Calculated properties

crystal & system & method & remark & result \\
\hline
bare wurtzite ZnO(10-10) & ordered monolayer of the thiol C11H25NS (R-SH → RS* + H*, R = 11-aminoundecyl, H* on a surface anion), 2.98 molecules per nm², 1 per cell & BEEF-vdW on rev-vdW-DF2 geometries & not checked against measurements & per-molecule reaction energy ΔE$_r$ (from the uncoated surface and gaseous reactant, ΔE$_r$ < 0 favorable) -2.40 eV \\
clean rutile TiO$_2$(110) slab & ordered monolayer of the carboxylic acid C7HF5O2 (R-COOH → RCOO* + H*, R = pentafluorophenyl, H* on a surface anion), 2.09 molecules per nm², 2 per cell & rev-vdW-DF2 & not checked against measurements; sensitive to the slab's thickness & per-molecule reaction energy ΔE$_r$ (from the uncoated surface and gaseous reactant, ΔE$_r$ < 0 favorable) -2.11 eV; monolayer formation energy per unit area from the uncoated surface and the gas (negative if favourable) -4.4 eV/nm² \\
pristine (111) facet of Pt & ordered monolayer of the phosphonic acid C10H6F17O3P (R-PO(OH)2 → RPO3* + H2, R = 1H,1H,2H,2H-perfluorodecyl), 3 molecules per nm², 1 per cell & r2SCAN+rVV10 on rev-vdW-DF2 geometries & not checked against measurements & per-molecule reaction energy ΔE$_r$ (from the uncoated surface and gaseous reactant, ΔE$_r$ < 0 favorable) -0.90 eV; Φ$_{bare}$ 5.84 eV \\
pristine (111) facet of Ir & ordered monolayer of the phosphonic acid C11H25O3P (R-PO(OH)2 → RPO3H* + ½ H2, R = undecyl), 5.24 molecules per nm², 1 per cell & r2SCAN+rVV10 on rev-vdW-DF2 geometries & not checked against measurements; a thicker slab probably binds a little more strongly & per-molecule reaction energy ΔE$_r$ (from the uncoated surface and gaseous reactant, ΔE$_r$ < 0 favorable) -2.30 eV \\
bare Rh(111) & ordered monolayer of the phosphonic acid C18H39O3P (R-PO(OH)2 → RPO3* + H2, R = octadecyl), 3.22 molecules per nm², 1 per cell & optB88-vdW on rev-vdW-DF2 geometries & not checked against measurements & per-molecule reaction energy ΔE$_r$ (from the uncoated surface and gaseous reactant, ΔE$_r$ < 0 favorable) -2.94 eV \\
β-Ga$_2$O$_3$, clean (010) surface & ordered monolayer of the carboxylic acid C19H38O2 (R-COOH → RCOO* + H*, R = octadecyl, H* on a surface anion), 1.46 molecules per nm², 1 per cell & BEEF-vdW on rev-vdW-DF2 geometries & not checked against measurements; the uncoated surface has a lower, rebuilt form & per-molecule reaction energy ΔE$_r$ (from the uncoated surface and gaseous reactant, ΔE$_r$ < 0 favorable) -3.94 eV \\
bare (10-10)-oriented AlN surface & ordered monolayer of the carboxylic acid C13H23F3O2 (R-COOH → RCOO* + H*, R = 12,12,12-trifluorododecyl, H* on a surface anion), 4.32 molecules per nm², 2 per cell & rev-vdW-DF2 & not checked against measurements & per-molecule reaction energy ΔE$_r$ (from the uncoated surface and gaseous reactant, ΔE$_r$ < 0 favorable) -4.87 eV; monolayer formation energy per unit area from the uncoated surface and the gas (negative if favourable) -21.0 eV/nm² \\
pristine (110) facet of Ta & ordered monolayer of the phosphonic acid C11H25O3P (R-PO(OH)2 → RPO3H* + ½ H2, R = undecyl), 5.21 molecules per nm², 2 per cell & rev-vdW-DF2 & not checked against measurements & per-molecule reaction energy ΔE$_r$ (from the uncoated surface and gaseous reactant, ΔE$_r$ < 0 favorable) -3.82 eV; monolayer formation energy per unit area from the uncoated surface and the gas (negative if favourable) -19.9 eV/nm²; Φ$_{bare}$ 5.02 eV \\
pristine (111) facet of Ag & ordered monolayer of the alkyne C6H10 (R-C≡CH → RCC* + ½ H2, R = butyl), 3.97 molecules per nm², 2 per cell & rev-vdW-DF2 & not checked against measurements & per-molecule reaction energy ΔE$_r$ (from the uncoated surface and gaseous reactant, ΔE$_r$ < 0 favorable) -0.36 eV; monolayer formation energy per unit area from the uncoated surface and the gas (negative if favourable) -1.4 eV/nm²; Φ$_{bare}$ 4.78 eV \\
clean rutile GeO$_2$(110) slab & ordered monolayer of the amine C10H6F17N (R-NH2 → RNH2*, R = 1H,1H,2H,2H-perfluorodecyl), 2.24 molecules per nm², 2 per cell & rev-vdW-DF2 & not checked against measurements; sensitive to the slab's thickness & per-molecule reaction energy ΔE$_r$ (from the uncoated surface and gaseous reactant, ΔE$_r$ < 0 favorable) -2.49 eV; monolayer formation energy per unit area from the uncoated surface and the gas (negative if favourable) -5.6 eV/nm² \\
bare WC(0001), ending in W & ordered monolayer of the carboxylic acid C9H18O2 (R-COOH → RCOO* + ½ H2, R = octyl), 4.55 molecules per nm², 1 per cell & BEEF-vdW on rev-vdW-DF2 geometries & not checked against measurements; a carboxylate has bent over, and binds through its carbon too & per-molecule reaction energy ΔE$_r$ (from the uncoated surface and gaseous reactant, ΔE$_r$ < 0 favorable) -1.81 eV \\
hydroxylated α-Al2O3(0001), with 15.3 bridging OH per nm² & ordered monolayer of the aminosilane C15H35NOSi (O-H* + R-SiMe2(NMe2) → O-SiMe2R* + HNMe2, R = 11-hydroxyundecyl), 3.41 molecules per nm², 2 per cell & BEEF-vdW on rev-vdW-DF2 geometries & not checked against measurements & per-molecule reaction energy ΔE$_r$ (from the uncoated surface and gaseous reactant, ΔE$_r$ < 0 favorable) 0.56 eV \\
pristine (111) facet of Al & ordered monolayer of the carboxylic acid C7HF5O2 (R-COOH → RCOO* + ½ H2, R = pentafluorophenyl), 2.9 molecules per nm², 1 per cell & rev-vdW-DF2 & not checked against measurements; a thicker slab binds a little more weakly & per-molecule reaction energy ΔE$_r$ (from the uncoated surface and gaseous reactant, ΔE$_r$ < 0 favorable) -2.13 eV; monolayer formation energy per unit area from the uncoated surface and the gas (negative if favourable) -6.2 eV/nm² \\
pristine (111) facet of Au & ordered monolayer of the carboxylic acid C3H6O2 (R-COOH → RCOO* + ½ H2, R = ethyl), 5.49 molecules per nm², 2 per cell & rev-vdW-DF2 & not checked against measurements; without the herringbone reconstruction & per-molecule reaction energy ΔE$_r$ (from the uncoated surface and gaseous reactant, ΔE$_r$ < 0 favorable) 0.08 eV; monolayer formation energy per unit area from the uncoated surface and the gas (negative if favourable) 0.5 eV/nm²; Φ$_{bare}$ 5.48 eV \\
bare monoclinic ZrO2(001) & ordered monolayer of the carboxylic acid C7H6O2 (R-COOH → RCOO* + H*, R = phenyl, H* on a surface anion), 2.48 molecules per nm², 2 per cell & BEEF-vdW on rev-vdW-DF2 geometries & not checked against measurements; the surface may rebuild to a lower form; includes a rearrangement of the surface & per-molecule reaction energy ΔE$_r$ (from the uncoated surface and gaseous reactant, ΔE$_r$ < 0 favorable) -2.12 eV \\
bare (111)-oriented Cu$_2$O surface & ordered monolayer of the carboxylic acid C7HF5O2 (R-COOH → RCOO* + H*, R = pentafluorophenyl, H* on a surface anion), 3.23 molecules per nm², 2 per cell & r2SCAN+rVV10 on rev-vdW-DF2 geometries & not checked against measurements; a non-stoichiometric surface may be more stable; includes a rearrangement of the surface & per-molecule reaction energy ΔE$_r$ (from the uncoated surface and gaseous reactant, ΔE$_r$ < 0 favorable) -2.18 eV \\